First-principles data

Formula	Method	Remark	Shortest adatom–Rh bond length at the saddle point of the hop with the lowest activation energy [Å]	h_TS of the easiest hop (zero at the clean surface's outermost atom) [Å]	QTAIM (Bader) charge at the saddle point of the lowest-barrier hop [e]	Size of the adatom's Hirshfeld spin moment at the activated state of the easiest hop [μ_B]
Rh self-adatom on Rh(111) with 25 at.% Mn in the outermost layer	PBEsol	the added element's arrangement is assumed	2.39	1.85	-0.10	0.35